Computed values

transition-state theory on r2SCAN+rVV10 (no better than guessing on published processes) predicts that the initial uptake of MoOCl4 after the inhibitor ethanol (100 Pa; a layer with a one-molecule gap in each cell wherever it stays) on adsorbate-free TiN(100) paired with non-crystalline SiO2 bearing 4.1 OH per square nanometre (at 10 Pa precursor) (remark: this method missed its lab check on sticking probabilities; first steps on ideal surfaces, not a film's selectivity; one patch of a glass that a learned potential made; the slab has a lower form; this approach missed its lab check on selectivity; uptake on TiN(100) is rough) has a lg of the uptake rate on TiN(100) relative to that on SiO2, at 250 °C of 1.2.